a-InGaZnO4 model prepared by cooling at 270 K/ps, O atom (bonded to 1 In, 2 Ga and 1 Zn; 2.73 Å from the defect) at an O vacancy (charge 0; the missing O was bonded to 2 In, 1 Ga and 1 Zn; nearest metals Zn at 1.8 Å, In at 1.9 Å, In at 2.7 Å, Ga at 3.3 Å and Ga at 3.5 Å) | r2SCAN meta-GGA (remark: such values missed their lab check; a learned potential made the glass; includes a lasting rearrangement of the glass) | quadrupole coupling C_Q of ¹⁷O: 2.53 MHz | field-gradient asymmetry η: 0.25